When F on O's site next to N on O's site in anatase TiO2 (space group I41/amd) (charge +1, spin 1/2, about Cs symmetry, nucleus: Ti with 4 O at 1.85 to 1.93 Å, 1 N at 2.00 Å and 1 F at 2.26 Å, 2.0 Å from the atom with the most spin) is calculated with DD-PBE0 on HSE06 geometries (remark: this charge is never the stable one), the ⁴⁷Ti Fermi contact term a_iso is 4.48 MHz, the dipolar hyperfine constant T for ⁴⁷Ti (A∥ = a_iso + 2T) is 0.24 MHz, the quadrupole coupling constant eQV_zz/h for titanium-47 is 37.1 MHz and the net unpaired spin inside the atomic Voronoi polyhedron is -0.020 electrons.